compound  symmetry  system  theory  result  experimental value
AlGaP2  P3m1  +2% biaxial strain in the (0001) plane  GGA-PBE  lattice constant a 3.959 Å; lattice constant c 6.339 Å; density 3.062 g/cm³; mean distance to the nearest neighbour 2.397 Å; shortest distance from Al to its first shell of neighbours 2.395 Å; longest distance from Al to its first shell of neighbours 2.408 Å  -
MnHf₂Au₂F₁₄  C2/m  -  PBE+U  largest spin moment on one atom 4.690 μB  -
AlAgAuLi  F4̄3m  -  GGA-PBEsol  density of states within about 0.2 eV of the Fermi level 0.264 states/eV per atom; mean Fermi velocity 12.15 10⁵ m/s  -
In₂SbBi  P4mm  -  GGA-PBE  theoretical band gap 0.00 eV  -
Mn₂ScLuO₆  P3̄m1  -  r²SCAN  density of states within about 0.2 eV of the Fermi level 0.068 states/eV per atom; spin polarisation near the Fermi level 99.99 %; largest spin moment on one atom 3.723 μB  -
Sn  Imma  -  PET-OMat-S (machine-learned potential)  energy relative to the Pm-3m structure -46.22 meV/atom  -
TaScSbP  P6̄m2  -  GGA-PBEsol  density of states within about 0.2 eV of the Fermi level 0.392 states/eV per atom  -
Al₂SiO₅  Cmcm  -  GGA-PBEsol  formation energy -2.98 eV per atom  Al2SiO5 (sillimanite, Pnma): formation enthalpy -2589.1 kJ/mol (298 K)
wurtzite AlN  P63mc  +0.75% biaxial strain in the (0001) plane  revPBE+D3(BJ)  energy relative to the unstrained cell 1.608 meV/atom; mean in-plane stress, positive in tension 3.374 GPa  -
ordered Si₀.₅Ge₀.₂₅Sn₀.₂₅  R3m  +0.8% [11̄00] uniaxial strain  r²SCAN  mean transverse strain -0.157 %  -
Al₂CoLi  Fm3̄m  -  r²SCAN  volume 12.3 Å³ per atom  -
K₂BiAsSnS₆  P3  (0001) biaxial strain, ε = +2%  r²SCAN  mean electron effective mass 0.66 electron masses  -